Relaxed structures from a DFT study of the gas-phase protolysis Ti(NH2)2CpCl + NH3 → Ti(NH2)3Cp + HCl

They can include metastable forms and fragments. Learned potentials proposed many of the starting structures.

A free molecule (5 C, 1 Cl, 9 H, 2 N and 1 Ti atoms, singlet), relaxed in ωB97X-D3(BJ):
18
pbc="F F F"
Ti -0.467 -0.3 0.536
C -0.554 0.848 -1.499
H -1.446 0.74 -2.116
C -0.37 1.802 -0.468
H -1.096 2.549 -0.151
C 0.891 1.562 0.131
H 1.303 2.099 0.984
C 1.488 0.46 -0.533
H 2.446 0.004 -0.29
C 0.596 0.02 -1.54
H 0.756 -0.83 -2.202
Cl -2.24 0.449 1.737
N 0.71 -0.841 1.906
H 1.666 -0.598 2.111
H 0.348 -1.46 2.624
N -1.178 -1.842 -0.284
H -1.569 -2.566 0.309
H -1.284 -2.098 -1.253

A free molecule (5 C, 11 H, 3 N and 1 Ti atoms, singlet), relaxed in ωB97X-D3(BJ):
20
pbc="F F F"
Ti -0.068 0.462 0.333
C 1.055 -0.656 -1.46
H 1.859 -0.14 -1.983
C -0.323 -0.591 -1.777
H -0.771 -0.024 -2.593
C -1.029 -1.376 -0.825
H -2.109 -1.512 -0.79
C -0.091 -1.903 0.087
H -0.317 -2.51 0.963
C 1.199 -1.447 -0.297
H 2.134 -1.658 0.221
N -1.844 0.946 0.819
H -2.145 1.907 0.731
H -2.633 0.352 1.032
N 0.594 2.08 -0.416
H 1.083 2.748 0.164
H 0.674 2.34 -1.388
N 0.788 0.365 2.03
H 0.331 0.767 2.836
H 1.61 -0.148 2.314
